ωB97M-V//PBE0-D3(BJ) run on gas-phase reaction Ge(hmds)2 + H2O → Ge(hmds)(OH) + SiMe3(NHSiMe3), hmds: bis(trimethylsilyl)amido (remark: not checked against measurements; the barrier from the reactants' complex may be much higher) finished: HTS − ΣH(separated reactants) at 298 K, one step = 12.7 kJ mol⁻¹, single-step activation free energy from separated reactants at 298 K and 1 bar = 62 kJ mol⁻¹, single-step activation free energy from separated reactants at 500 K and 1 bar = 96 kJ mol⁻¹, single-step activation free energy from separated reactants at 700 K and 1 bar = 129 kJ mol⁻¹
ωB97M(2)//PBE0-D3(BJ) run on the gas-phase reaction IrH(CO)4 → Ir(CO)4 + H (remark: not checked against measurements) finished: enthalpy of reaction at 298 K = 317.6 kJ mol⁻¹
DD-RSH-CAM run on rhombohedral PZT 50/50 (Pb2ZrTiO6) [No. 160], interstitial Cr (remark: a lower state may be missing; less sure for a partly filled d or f shell; a charge may not be stable; an unsure finite-size correction; this method missed its lab check) finished: (6+/4+) charge transition level above the VBM = 0.13 eV, (6+/4+) charge transition level below the CBM = 4.26 eV
LAK on r2SCAN geometries run on amorphous In-Ga-Zn oxide (In:Ga:Zn = 1:1:4), H atom (of a hydroxyl; nearest O at 0.974 and 2.06 Å; its O has Zn at 2.01 Å (which has 4 O), Zn at 2.02 Å (4 O), Zn at 2.17 Å (4 O)) at an O vacancy holding two H (charge +2; as one H on metal and a hydroxyl; the missing O was bonded to 1 Ga and 2 Zn; nearest metals Ga at 1.8 Å, Zn at 1.9 Å, Zn at 2.9 Å, Ga at 3.3 Å and Zn at 3.4 Å) (remark: such values missed their lab check, which had only other elements; a learned potential made the glass) finished: NQCC C_Q for ²H = 0.273 MHz, quadrupole asymmetry parameter η = 0.02
PBEsol (partly with r2SCAN force constants) + T-matrix and Boltzmann transport run on cubic boron arsenide, interstitial Mg, defect charge +2, concentration 1e20 cm⁻³, carrier-phonon scattering not included (remark: the same calculation in r2SCAN missed its lab check on dopants that give free carriers; from a small supercell, whose images affect the defect strongly) finished: average inverse phonon lifetime due to defects at 1.5 THz = 0.15 ns⁻¹, average inverse phonon lifetime due to defects at 2 THz = 0.53 ns⁻¹, average inverse phonon lifetime due to defects at 3 THz = 3.9 ns⁻¹, average inverse phonon lifetime due to defects at 4 THz = 27 ns⁻¹, average inverse phonon lifetime due to defects at 6 THz = 110 ns⁻¹, average inverse phonon lifetime due to defects at 8 THz = 72 ns⁻¹
LAK on r2SCAN geometries run on amorphous-phase In2O3, In atom (bonded to 5 O; 3.15 Å from the defect) at an O vacancy holding one H (charge +1; as H on metal; the missing O was bonded to 3 In; nearest metals In at 2.1 Å, In at 2.3 Å, In at 3.1 Å, In at 3.7 Å and In at 3.9 Å) (remark: such values missed their lab check, which had only other elements; a learned potential made the glass; includes a lasting rearrangement of the glass) finished: ¹¹⁵In nuclear quadrupole coupling constant (C_Q) = 325 MHz
r2SCAN+rVV10 run on t-HfO2 (101) slab in vacuum (P42/nmc, 6 cation layers), indexed on a 3.6 × 3.6 × 5.2 Å cell, 1×2 cell, bare, doped with 2 Y for Hf and 1 O vacancy per 89 Å² cell, dopants in the outermost cation layer (remark: not checked against measurements; the doped film is only metastable) finished: average ECN of Y = 5.95, avg. bond length (Y) = 2.302 Å, mean Y Bader charge = 2.25 e, distance between the two closest Y atoms = 3.50 Å, d_min(Y–V_O) = 4.21 Å, average change in bond vectors far from the dopants = 0.13 Å
RPA@PBEsol//r2SCAN+rVV10 run on hydroxylated α-Al2O3(0001) with 15.3 bridge-bonded OH per nm², after HCl adsorption of 0.7 per nm², reaction HCl(g) → HCl(surface, split or whole), simulation cell with a 1.37 nm² cross-section parallel to the surface (remark: not checked against measurements) finished: ΔEr averaged over coverage from 0 to this value = -0.74 eV
DFT-HSE06 run on gallium zinc oxide (amorphous, 1 Ga per 2 Zn), O vacancy (charge +1; the missing O was bonded to 1 Ga and 3 Zn; nearest metals Ga at 1.9 Å, Zn at 2.2 Å, Zn at 2.3 Å, Zn at 2.5 Å and Zn at 3.5 Å) (remark: not checked against measurements; a learned potential made the glass; it may ionize in a larger cell) finished: E(q) − [E(q+1) + E(q−1)]/2 (positive means charge state q is never stable) = 0.60 eV
harmonic transition-state theory on optB88-vdW//rev-vdW-DF2 run on reaction Ru(acac)2(CO)2* → Ru(acac)(CO)2* + acac* on Ru(10-15), acac: acetylacetonate (remark: the same calculation in rev-vdW-DF2 missed its lab check on barriers; DFT didn't follow the whole path) finished: log10(kf/s⁻¹) at 200 °C = 12.2, log10(kf/s⁻¹) at 300 °C = 12.3, log10(kf/s⁻¹) at 400 °C = 12.3, common logarithm of the rate constant of the back reaction in s⁻¹ per site, at 300 °C and unit coverages = -13.4, log10 of the reaction probability per incident gas molecule at 300 °C = 0.0
r2SCAN+rVV10 run on Sc substituting for Al at the 180° domain wall on (21-30) in wurtzite AlN, IDB* model, kink interval 2½ cells, step mechanism: kink motion, charge: 0, wall area per defect: 82 Å² finished: minimum Sc bond length at the lowest-energy domain-wall site = 2.03 Å, Sc Bader charge at the energetically favored wall site = 1.89 e, min. Sc bond length (preferred domain) = 2.04 Å, Bader charge of Sc in its preferred domain = 1.88 e
TASK run on an O vacancy with added 2 H near the interface of amorphous Al2O3 on amorphous InGaZnO4, 1.4 Å into the amorphous Al2O3 from interface 2 (remark: one site in one model; one charge is only metastable; the same calculation in HSE06 missed its lab check) finished: (+2/0) charge transition level above the VBM of amorphous InGaZnO4 = 2.75 eV
DFT-r2SCAN run on tetragonal tungsten disilicide (WSi2) [No. 139], C11b-type structure, fully relaxed shear deformation in the (013)[100] system finished: change in volume when sheared to 1.4% strain = 0.0 %, change in volume when sheared to 3.5% strain = 0.1 %, change in volume when sheared to 7% strain = 0.4 %, change in volume when sheared to 10.5% strain = 1.0 %, change in volume when sheared to 14% strain = 1.7 %, change in volume when sheared to 17.5% strain = 2.7 %
HSE06 ΔSCF run on a-ZrO2-coated a-Al2O3, O atom (bonded to 2 Al at 1.73 to 1.76 Å with an angle of 115°; 3.3 Å from the defect's centre; 4.7 Å into the amorphous Al2O3 from the interface) at an O vacancy (charge 0; 5.2 Å into the amorphous Al2O3 from the interface) in a stack (remark: atoms' shifts narrowly missed their lab check; one small model of the interface) finished: O 1s binding energy shift with respect to the same atom without the defect = -0.05 eV
DFT-r2SCAN run on cubic silicon carbide (SiC) [No. 216], aluminum on a silicon site at a coherent twin boundary (CTB) on (111), rotation-type twin, total supercell charge -1 finished: Q_Bader(Al), site nearest the fault plane = 2.40 e, nearest-neighbour distance of Al at the site closest to the fault plane = 1.975 Å, Q_Bader(Al), far from the fault = 2.40 e, nearest-neighbor distance of Al far from the fault = 1.973 Å
B3LYP-D4/C-PCM with no outer waters run on water-solvated [RuF3(H2O)3] complex, six-coordinate octahedral, total spin 1/2 finished: O–H distance for the bond involving the most positive hydrogen atom = 0.973 Å, zero-point energy correction = 214.7 kJ mol⁻¹, ligancy of Ru = 6